With PBEsol, we obtain for P transport along the coincidence interface of Rh(111) with TaN(0001) of WC type, N-terminated (matched at 16:13 surface cells, rotated by 13.9°, TaN strained by 1.5% and 1.5%) (remark: the same calculation in r2SCAN missed its lab check; an idealized interface) a segregation energy from its most stable site in bulk Rh (negative if bound) of -0.59 eV.
Calculations on Al diffusion along the coincidence-site-lattice interface between Rh(111) and O-terminated α-quartz SiO$_{2}$(0001) (matched at 13:4 surface cells, rotated by 13.9°, SiO2 strained by -1.5% and -1.5%) with PBEsol (remark: the same calculation in r2SCAN missed its lab check; an idealized interface; metastable, as the host can rebuild around the defect) yield a segregation energy from its most stable site in bulk Rh (negative if bound) of -2.47 eV.
Calculations on grain boundary diffusion of S along the Σ5 (310)[001] symmetric tilt grain boundary in fcc Rh with RPBE (remark: the same calculation in r2SCAN missed its lab check) yield a segregation energy from its most stable site in bulk Rh (negative if bound) of -1.65 eV.
With r2SCAN, we obtain for La interface diffusion at the Rh(111) ∥ α-Al$_{2}$O$_{3}$(0001) CSL interface (Al-terminated) (matched at 3:1 surface cells, rotated by 30°, Al2O3 strained by -2.2% and -2.2%) (remark: this method missed its lab check; an idealized interface; the cell's two interfaces act on each other across the thin layer) a segregation energy from its most stable site in bulk Rh (negative if bound) of -3.26 eV.
With r2SCAN, we obtain for H diffusion along the coherent interface of Rh(111) with Ru(0001) (matched at 1:1 surface cells, rotated by 0°, Ru strained by -0.6% and -0.6%) (remark: this method missed its lab check; an idealized interface) a segregation energy from its most stable site in bulk Rh (negative if bound) of -0.04 eV.
Calculations on F diffusion along the coincident-site Rh(111)/Si$_{3}$N$_{4}$(0001) heterointerface (β-Si$_{3}$N$_{4}$) (matched at 25:3 surface cells, rotated by 30°, Si3N4 strained by 2% and 2%) with RPBE (remark: the same calculation in r2SCAN missed its lab check; an idealized interface; metastable, as the host can rebuild around the defect) yield a segregation energy from its most stable site in bulk Rh (negative if bound) of -3.19 eV.
With PBEsol, we obtain for S diffusion along the coincidence interface of Rh(111) with bcc Ta(110) (matched at 6:5 surface cells, rotated by 19.5°, Ta strained by -0.4% and -2.4%) (remark: the same calculation in r2SCAN missed its lab check; an idealized interface; may depend on the cell's width; metastable, as the host can rebuild around the defect; the defect probably lies lower away from the interface) a segregation energy from its most stable site in bulk Rh (negative if bound) of -1.07 eV.